DFT results

Formula; Symmetry; Functional; Result; measured
Sr4La5C18; C2/m, #12; DFT-r2SCAN; "mass density 4.38 g/cc; cohesion energy 6.30 eV per atom; DOS(E_F) 0.19 per eV per atom"; -
HgCd3Se4; I-42m; r2SCAN+rVV10; "mass density 6.21 g/cc; energy relative to the most stable decomposition products 10 meV/atom; cohesion energy 2.54 eV per atom"; -
Ho3Sc2Al4; P63/mcm, #193; DFT-r2SCAN; "mass density 5.61 g/cc; energy relative to the most stable decomposition products 69 meV/atom; DOS(E_F) 0.79 per eV per atom"; -
SrLa7Ni4Se8S8; Cm, #8; DFT-r2SCAN; "mass density 5.68 g/cc; cohesion energy 5.08 eV per atom; DOS(E_F) 0.109 per eV per atom"; -
MgNiP2O7; P21, #4; r2SCAN+U; "mass density 3.31 g/cc; energy relative to the most stable decomposition products 43 meV/atom"; -
YSi8O; R-3m, #166; DFT-r2SCAN; "mass density 2.84 g/cc; energy relative to the most stable decomposition products 12 meV/atom; cohesion energy 5.13 eV per atom"; -
GaAl2; P4/nmm; r2SCAN+rVV10; "mass density 4.20 g/cc; energy relative to the most stable decomposition products 53 meV/atom; cohesion energy 3.45 eV per atom; DOS(E_F) 0.36 per eV per atom"; -
SmLu2Bi3; P-3m1, #164; DFT-r2SCAN; "mass density 10.09 g/cc; energy relative to the most stable decomposition products 3 meV/atom; DOS(E_F) 0.12 per eV per atom"; -
Zn4P6N12S; I-43m, #217; DFT-r2SCAN; "mass density 3.93 g/cc; energy relative to the most stable decomposition products -82 meV/atom; cohesion energy 4.45 eV per atom"; density = 3.86 g/cm³ (cubic, X-ray density from lattice parameter)
MgHg2; P4/nmm, #129; DFT-r2SCAN; "mass density 10.37 g/cc; energy relative to the most stable decomposition products 56 meV/atom; cohesion energy 0.97 eV per atom; DOS(E_F) 0.30 per eV per atom"; -
Zn3SbTe2; P3m1, #156; r2SCAN+rVV10; "mass density 5.70 g/cc; energy relative to the most stable decomposition products 77 meV/atom; cohesion energy 2.42 eV per atom; DOS(E_F) 0.32 per eV per atom"; -
Pb6ZrTe8; Fm-3m, #225; r2SCAN+rVV10; "mass density 7.37 g/cc; energy relative to the most stable decomposition products 28 meV/atom; cohesion energy 3.53 eV per atom"; -
AlB2-type manganese diboride; P6/mmm, #191; DFT-r2SCAN; "mass density 5.38 g/cc; energy relative to the most stable decomposition products 3 meV/atom; cohesion energy 5.54 eV per atom; DOS(E_F) 0.08 per eV per atom"; density = 5.3 g/cm³ (hexagonal, 298 K)
Sm3VO7; C2/m; DFT-r2SCAN; mass density 6.10 g/cc; -
Mg3WO2(OH)2S2; P3m1, #156; r2SCAN+rVV10; "mass density 4.75 g/cc; energy relative to the most stable decomposition products 38 meV/atom; cohesion energy 5.00 eV per atom"; -
SmPd5Ag4; P-4m2, #115; DFT-r2SCAN; "mass density 10.91 g/cc; energy relative to the most stable decomposition products 6 meV/atom; DOS(E_F) 0.24 per eV per atom"; -